Computed values

Calculations on TaRhIrCo in #47 with r2SCAN yield a density of states within about 0.2 eV of the Fermi level of 0.524 states/eV per atom and a mean Fermi velocity of 4.373 10⁵ m/s.

With r2SCAN, we obtain for NbPtSe₄ in #12 a density of states within about 0.2 eV of the Fermi level of 0.595 states/eV per atom.

With LDA, we obtain for MoPt₂ in #71 a density of states within about 0.2 eV of the Fermi level of 0.606 states/eV per atom and a mean Fermi velocity of 5.324 10⁵ m/s.

With PBE, we obtain for TiMoC in #156 (+0.5% [0001] uniaxial strain) a density of states within about 0.2 eV of the Fermi level of 0.605 states/eV per atom, a mean Fermi velocity of 1.980 10⁵ m/s, an energy relative to the unstrained cell of 0.198 meV/atom and a uniaxial stress, positive in tension of 1.708 GPa.

Calculations on HfMoSi in #156 with PBE yield a density of states within about 0.2 eV of the Fermi level of 0.521 states/eV per atom and a mean Fermi velocity of 4.109 10⁵ m/s.

With PBEsol, we obtain for WMo3 in P2/m (-1.5% biaxial strain in the (001) plane) a density of states within about 0.2 eV of the Fermi level of 0.584 states/eV per atom, an energy relative to the unstrained cell of 10.79 meV/atom and a mean in-plane stress, positive in tension of -7.432 GPa.

Calculations on PdCoOS in R3m with r2SCAN (remark: doubtful) yield a density of states within about 0.2 eV of the Fermi level of 0.229 states/eV per atom.

With PBEsol, we obtain for ZrTaSi4 in F222 (+2% uniaxial strain along [001]) a density of states within about 0.2 eV of the Fermi level of 0.238 states/eV per atom, an energy relative to the unstrained cell of 6.727 meV/atom and a uniaxial stress, positive in tension of 7.090 GPa.

With PBE, we obtain for FeNi₂ in #65 a density of states within about 0.2 eV of the Fermi level of 0.833 states/eV per atom, a spin polarisation near the Fermi level of -62.56 % and a largest spin moment on one atom of 2.805 μB.

Calculations on CoPd₂Si₆ in #139 with PBEsol yield a density of states within about 0.2 eV of the Fermi level of 0.221 states/eV per atom.

Calculations on MnFe₃ in #123 ((110)-plane biaxial strain: +1%) with PBE yield a density of states within about 0.2 eV of the Fermi level of 1.127 states/eV per atom, a mean Fermi velocity of 2.567 10⁵ m/s, a spin polarisation near the Fermi level of 49.33 %, a largest spin moment on one atom of 2.165 μB, an energy relative to the unstrained cell of 1.594 meV/atom and a mean in-plane stress, positive in tension of 2.369 GPa.

Calculations on fcc Cu with PBE yield a density of states within about 0.2 eV of the Fermi level of 0.305 states/eV per atom, a mean Fermi velocity of 10.88 10⁵ m/s, a shear modulus (Hill average) of 49.73 GPa, a Young's modulus (Hill average) of 133.3 GPa, an elastic constant C11 of 173.2 GPa and an elastic constant C12 of 121.9 GPa. When it is measured, the shear modulus is 46.4 GPa (annealed), the Young's modulus is 120 GPa (293 K, soft), the C11 is 168.4 GPa (fcc) and the C12 is 123 GPa (fcc, single crystal, 298 K).

Calculations on MnFe₂Pd₃ in #10 with PBEsol yield a density of states within about 0.2 eV of the Fermi level of 0.641 states/eV per atom, a spin polarisation near the Fermi level of -53.05 % and a largest spin moment on one atom of 3.744 μB.

With PBE, we obtain for GaPb₃ in #194 ((0001)-plane biaxial strain: +3%) a density of states within about 0.2 eV of the Fermi level of 0.596 states/eV per atom and a mean in-plane stress, positive in tension of 1.546 GPa.

Calculations on HfTa₂Ge₆ in #21 (-3% (100) biaxial strain, out-of-plane dimension fixed) with PBEsol yield a density of states within about 0.2 eV of the Fermi level of 0.230 states/eV per atom, an energy relative to the unstrained cell of 43.29 meV/atom and a mean in-plane stress, positive in tension of -15.16 GPa.

Calculations on WPdGe in #189 with PBEsol yield a density of states within about 0.2 eV of the Fermi level of 0.694 states/eV per atom.

Calculations on Ti₃CrN₄ in #12 with PBE yield a density of states within about 0.2 eV of the Fermi level of 0.375 states/eV per atom, a spin polarisation near the Fermi level of -23.95 % and a largest spin moment on one atom of 1.597 μB.

Calculations on TaWMoP₃ in #8 with PBEsol+SOC yield a density of states within about 0.2 eV of the Fermi level of 0.500 states/eV per atom.

With LDA, we obtain for SbNbP2Cl2 in P3m1 a density of states within about 0.2 eV of the Fermi level of 0.560 states/eV per atom.

Calculations on HfPtTe₄ in #10 with vdW-DF-C09 yield a density of states within about 0.2 eV of the Fermi level of 0.393 states/eV per atom.

Calculations on rutile MoO₂ in #136 with PBEsol yield a density of states within about 0.2 eV of the Fermi level of 0.533 states/eV per atom and a spin polarisation near the Fermi level of 31.52 %.

Calculations on alpha-Sr₂CrO₄ with PBE yield a density of states within about 0.2 eV of the Fermi level of 0.404 states/eV per atom, a spin polarisation near the Fermi level of 98.34 % and a largest spin moment on one atom of 1.852 μB.

With PBE, we obtain for K₂ZrMoSe₆ in #123 (at p = 6 GPa) a density of states within about 0.2 eV of the Fermi level of 0.653 states/eV per atom.

With LDA, we obtain for ordered LiFeP₀.₅As₀.₅ in #99 (-0.75% [001] uniaxial strain) a density of states within about 0.2 eV of the Fermi level of 0.561 states/eV per atom.